Simulation summary

According to PET-MAD-S 1.6 (machine-learned potential), SnPtS2Te2 [Cm] has a softest optical mode frequency at q = 0 (negative if unstable) of 56.36 1/cm.
At the PBE+D3(BJ) level, HfTi4Se10 [P-3m1] (at 4.5 GPa) shows a change in cell volume of -7.919 %.
At the HSE06 level, a 2D form of ordered W0.5Mo0.5O3 (+1.5% biaxial strain in its plane) (remark: doubtful) shows an ionisation energy of 8.9 eV.
According to PBE, hexagonal ordered Si0.5Ge0.5 [P-6m2] (at 2 GPa) (remark: doubtful: the gap is so narrow that the bands may be crossed or inverted) has a calculated Eg (direct) of 0.235 eV.